Within r²SCAN shifted to the HSE06 gap, Ag3 Rb1 S2 (C2/m, #12) is found to have a calculated absorption onset relative to the band gap of 0.12 eV, a direct optical absorption onset E_onset at 10 μm⁻¹ of 2.54 eV, a coefficient of direct absorption for 589 nm light of 7.7 per μm and a photovoltaic efficiency limit of a 0.5 μm film from direct optical transitions of 28.6 %. Within r²SCAN shifted to the HSE06 gap, O1 P1 Y1 Zn1 (R-3m, #166) is found to have a calculated absorption onset relative to the band gap of 0.66 eV, a direct optical absorption onset E_onset at 10 μm⁻¹ of 3.39 eV, a coefficient of direct absorption for 589 nm light of 0.038 per μm and a photovoltaic efficiency limit of a 0.5 μm film from direct optical transitions of 9.5 %. Na3Ta3WN8 (R-3m) was studied in r²SCAN shifted to the HSE06 gap, where its calculated absorption onset relative to the band gap equals 0.18 eV, its direct optical absorption onset E_onset at 10 μm⁻¹ equals 2.23 eV, its coefficient of direct absorption for 589 nm light equals 2.2 per μm and its photovoltaic efficiency limit of a 0.5 μm film from direct optical transitions equals 19.2 %. Within r²SCAN shifted to the HSE06 gap, O5 Pr2 S2 Ti2 (I4/mmm, #139) (remark: 4f levels left out) is found to have a calculated absorption onset relative to the band gap of 0.77 eV, a direct optical absorption onset E_onset at 10 μm⁻¹ of 3.77 eV, a coefficient of direct absorption for 589 nm light of 0.0069 per μm and a photovoltaic efficiency limit of a 0.5 μm film from direct optical transitions of 5.1 %. F6 Mo1 Sr1 (P-1, #2) was studied in r²SCAN+U shifted to the HSE06 gap, where its calculated absorption onset relative to the band gap equals 2.19 eV, its direct optical absorption onset E_onset at 10 μm⁻¹ equals 5.88 eV, its coefficient of direct absorption for 589 nm light equals 0.00 per μm and its photovoltaic efficiency limit of a 0.5 μm film from direct optical transitions equals 0.3 %. Cu1 In1 La2 Se4 (Cmcm, #63) was studied in r²SCAN+rVV10 shifted to the HSE06 gap, where its calculated absorption onset relative to the band gap equals 0.29 eV, its direct optical absorption onset E_onset at 10 μm⁻¹ equals 2.90 eV, its coefficient of direct absorption for 589 nm light equals 1.3 per μm and its photovoltaic efficiency limit of a 0.5 μm film from direct optical transitions equals 20.0 %. ordered Ga0.5Al0.5Te0.5S0.5 (P3m1, #156) was studied in r²SCAN shifted to the HSE06 gap + spin-orbit coupling, where its calculated absorption onset relative to the band gap equals 0.58 eV, its direct optical absorption onset E_onset at 10 μm⁻¹ equals 2.82 eV, its coefficient of direct absorption for 589 nm light equals 1.3 per μm and its photovoltaic efficiency limit of a 0.5 μm film from direct optical transitions equals 18.7 %. O3 Pd1 Se1 (C2/m, #12) was studied in r²SCAN+rVV10 shifted to the HSE06 gap, where its calculated absorption onset relative to the band gap equals 0.78 eV, its direct optical absorption onset E_onset at 10 μm⁻¹ equals 3.54 eV, its coefficient of direct absorption for 589 nm light equals 0.00 per μm and its photovoltaic efficiency limit of a 0.5 μm film from direct optical transitions equals 5.7 %. Within r²SCAN+rVV10 shifted to the HSE06 gap, Rb3 Sc1 Te6 Y2 (C2/m, #12) is found to have a calculated absorption onset relative to the band gap of 0.80 eV, a direct optical absorption onset E_onset at 10 μm⁻¹ of 2.80 eV, a coefficient of direct absorption for 589 nm light of 0.00 per μm and a photovoltaic efficiency limit of a 0.5 μm film from direct optical transitions of 6.3 %. Within r²SCAN+rVV10 shifted to the HSE06 gap, Cs3 La2 Np1 Te6 (C2/m, #12) is found to have a calculated absorption onset relative to the band gap of 0.48 eV, a direct optical absorption onset E_onset at 10 μm⁻¹ of 3.28 eV, a coefficient of direct absorption for 589 nm light of 0.00 per μm and a photovoltaic efficiency limit of a 0.5 μm film from direct optical transitions of 12.9 %. Within r²SCAN shifted to the HSE06 gap, Ag1 S2 Y1 (Pnma, #62) is found to have a calculated absorption onset relative to the band gap of 0.41 eV, a direct optical absorption onset E_onset at 10 μm⁻¹ of 3.06 eV, a coefficient of direct absorption for 589 nm light of 0.050 per μm and a photovoltaic efficiency limit of a 0.5 μm film from direct optical transitions of 14.6 %. O12 Pu4 Rb1 (C2/m, #12) was studied in r²SCAN shifted to the HSE06 gap, where its calculated absorption onset relative to the band gap equals 0.00 eV, its direct optical absorption onset E_onset at 10 μm⁻¹ equals 1.70 eV, its coefficient of direct absorption for 589 nm light equals 4.8 per μm and its photovoltaic efficiency limit of a 0.5 μm film from direct optical transitions equals 30.9 %. Within r²SCAN+rVV10 shifted to the HSE06 gap, Ba2 Bi2 O2 Te3 (C2/m, #12) is found to have a calculated absorption onset relative to the band gap of 0.16 eV, a direct optical absorption onset E_onset at 10 μm⁻¹ of 2.05 eV and a photovoltaic efficiency limit of a 0.5 μm film from direct optical transitions of 23.8 %. PaU2O8 (Pmma) was studied in r²SCAN shifted to the HSE06 gap, where its calculated absorption onset relative to the band gap equals 0.00 eV, its direct optical absorption onset E_onset at 10 μm⁻¹ equals 2.59 eV, its coefficient of direct absorption for 589 nm light equals 0.00 per μm and its photovoltaic efficiency limit of a 0.5 μm film from direct optical transitions equals 6.3 %. Within r²SCAN+rVV10 shifted to the HSE06 gap, Br5 Y2 (P21/m, #11) is found to have a calculated absorption onset relative to the band gap of 0.14 eV, a direct optical absorption onset E_onset at 10 μm⁻¹ of 1.92 eV, a coefficient of direct absorption for 589 nm light of 3.8 per μm and a photovoltaic efficiency limit of a 0.5 μm film from direct optical transitions of 27.3 %. Within r²SCAN shifted to the HSE06 gap + spin-orbit coupling, Bi1 Ir1 P1 (P21/c, #14) is found to have a calculated absorption onset relative to the band gap of 0.08 eV, a direct optical absorption onset E_onset at 10 μm⁻¹ of 1.09 eV, a coefficient of direct absorption for 589 nm light of 43 per μm and a photovoltaic efficiency limit of a 0.5 μm film from direct optical transitions of 12.2 %. Within r²SCAN+rVV10 shifted to the HSE06 gap, C17H15BrO2 (P21) is found to have a calculated absorption onset relative to the band gap of 0.03 eV, a direct optical absorption onset E_onset at 10 μm⁻¹ of 2.79 eV, a coefficient of direct absorption for 589 nm light of 0.00 per μm and a photovoltaic efficiency limit of a 0.5 μm film from direct optical transitions of 7.0 %. Within r²SCAN+U+rVV10 shifted to the HSE06 gap, Ag5 Br8 Cr1 (Cmmm, #65) is found to have a calculated absorption onset relative to the band gap of 0.27 eV, a direct optical absorption onset E_onset at 10 μm⁻¹ of 2.63 eV, a coefficient of direct absorption for 589 nm light of 1.5 per μm and a photovoltaic efficiency limit of a 0.5 μm film from direct optical transitions of 18.8 %. Within r²SCAN+rVV10 shifted to the HSE06 gap, Al2 Mg2 S1 Se4 (P-3m1, #164) is found to have a calculated absorption onset relative to the band gap of 1.01 eV, a direct optical absorption onset E_onset at 10 μm⁻¹ of 4.36 eV, a coefficient of direct absorption for 589 nm light of 0.00 per μm and a photovoltaic efficiency limit of a 0.5 μm film from direct optical transitions of 4.6 %. Gd1 I6 Ir1 (C2, #5) was studied in r²SCAN+rVV10 shifted to the HSE06 gap, where its calculated absorption onset relative to the band gap equals 0.26 eV, its direct optical absorption onset E_onset at 10 μm⁻¹ equals 2.93 eV, its coefficient of direct absorption for 589 nm light equals 0.00 per μm and its photovoltaic efficiency limit of a 0.5 μm film from direct optical transitions equals 7.1 %. CsFe2S3 (Cmcm) was studied in r²SCAN+rVV10 shifted to the HSE06 gap, where its calculated absorption onset relative to the band gap equals 0.03 eV, its direct optical absorption onset E_onset at 10 μm⁻¹ equals 2.61 eV, its coefficient of direct absorption for 589 nm light equals 0.00 per μm and its photovoltaic efficiency limit of a 0.5 μm film from direct optical transitions equals 12.3 %. Within r²SCAN+rVV10 shifted to the HSE06 gap, Se5 Sr2 Zn1 Zr1 (Cmc21, #36) is found to have a calculated absorption onset relative to the band gap of 0.42 eV, a direct optical absorption onset E_onset at 10 μm⁻¹ of 2.71 eV, a coefficient of direct absorption for 589 nm light of 3.2 per μm and a photovoltaic efficiency limit of a 0.5 μm film from direct optical transitions of 22.2 %. N1 P2 Pd1 Sr6 (P21/c, #14) was studied in r²SCAN+rVV10 shifted to the HSE06 gap, where its calculated absorption onset relative to the band gap equals 0.12 eV, its direct optical absorption onset E_onset at 10 μm⁻¹ equals 0.85 eV, its coefficient of direct absorption for 589 nm light equals 22 per μm and its photovoltaic efficiency limit of a 0.5 μm film from direct optical transitions equals 8.3 %. Al4 Cu1 Ga1 Se8 (P-42m, #111) was studied in r²SCAN shifted to the HSE06 gap, where its calculated absorption onset relative to the band gap equals 0.36 eV, its direct optical absorption onset E_onset at 10 μm⁻¹ equals 3.45 eV, its coefficient of direct absorption for 589 nm light equals 0.00 per μm and its photovoltaic efficiency limit of a 0.5 μm film from direct optical transitions equals 11.6 %.